DFT results

## bare Mo(110), reaction CF3C2H4SH → C3H4F3S* + H* (by C-H scission), 1.12 nm² cell, gas at 10 Pa
transition-state theory on r2SCAN+rVV10 results
remark: this method missed its lab check on sticking probabilities; assumes that the H is carried off; with estimated vibrations
log10 of the net rate per site in s⁻¹, ignoring competing reactions (150 °C): 4.3
log10 of the net rate per site in s⁻¹, ignoring competing reactions (250 °C): 4.3
log10 of the net rate per site in s⁻¹, ignoring competing reactions (350 °C): 4.3
log10 of the net rate per site in s⁻¹, ignoring competing reactions (450 °C): 4.2

## ZrO2:Al,Nb (12.5 and 12.5 cat%, respectively) in the monoclinic P21/c phase, stress-free, Zr24Al4Nb4O64 SQS supercell, one configuration
r2SCAN+rVV10 results
mean static permittivity (at fixed strain): 21.1
lowest principal static permittivity (at fixed strain): 17.4
middle principal static permittivity (at fixed strain): 21.9
highest principal static permittivity (at fixed strain): 24.0